DFT results

We ran LDA (VWN) on gold monosulfide (P6_3/mmc) (remark: doubtful: it includes the strain energy of another functional's geometry) and found that its energy relative to the P21/c structure is 288.7 meV/atom. When chlorine (C2/m) is calculated with r2SCAN (remark: doubtful: it includes the strain energy of another functional's geometry), the energy relative to the P21/c structure is 7.72 meV/atom.